Calculated properties

r2SCAN+rVV10 gives C12H18N4 (space group P2_1/c) an elastic modulus c44 of 6.7 GPa, an elastic modulus c55 of 4.5 GPa, an elastic modulus c66 of 8.7 GPa, an elastic modulus c15 of -0.1 GPa, an elastic modulus c25 of -3.4 GPa and an elastic modulus c35 of -0.5 GPa. r²SCAN gives Th2B2C3 (space group Pnnm) a λ_dip (reflectance) of 660 nm and a reflectance at the dip of 38 %. r2SCAN+rVV10 gives the Sr-Ga-Bi compound Sr4Ga2Bi5 (space group P2/m) a Ga 4s orbital occupancy per atom of 1.3, a gallium 4s band centre (filled states only, Fermi level at zero) of -6.51 eV, a Ga 4p orbital occupancy per atom of 2.4, a Bi 6s orbital occupancy per atom of 1.8, a bismuth 6s band centre (filled states only, Fermi level at zero) of -10.83 eV and a Bi 6p orbital occupancy per atom of 3.9. r2SCAN+rVV10 gives silver palladium bromide (AgPd2Br6) (space group C2/c) an Ag 4d orbital occupancy per atom of 9.7, an occupied Ag 4d band centre relative to the VBM of -3.78 eV, a Pd 4d orbital occupancy per atom of 8.9, an occupied Pd 4d band centre relative to the VBM of -2.43 eV, a Br 4p orbital occupancy per atom of 5.3 and an occupied Br 4p band centre relative to the VBM of -2.87 eV.